DFT-r2SCAN gives the (001) face of monoclinic MgRuO₄ in P2₁/c (slab thickness = 7.5 Å) a work function of 5.61 eV.
DFT-HSE06 predicts that the (110) face of tetragonal Ir₄Rh in I4/m (slab thickness = 4.3 Å) (remark: doubtful: it includes the strain energy of another functional's geometry) has a surface energy of 3.60 J/m².
DFT-r2SCAN gives a thin (110)-oriented layer of TaNi₂Al (≈13 Å thick, Ni → Pt substitution at the outermost Ni sites) a work function of 4.56 eV.
DFT-PBEsol gives the (110) face of orthorhombic Ag₂SnTe₃ in Cmc2₁ (slab thickness = 13.5 Å) an ionization energy of 4.89 eV.